Q: What does r²SCAN give for the As–N complex, with As substituting for Si and N sitting off-center in the Ni vacancy, in orthorhombic nickel monosilicide (Pnma, orthorhombic) (structure type: MnP, supercell: 96 sites, pair distance: 2.82 Å, site-to-site distance: 2.36 Å, shared host neighbors: none, N coordination: 3 Si + 1 Ni)?
A: The shortest nitrogen-silicon distance is 1.79 Å and the off-center displacement of N is 1.05 Å.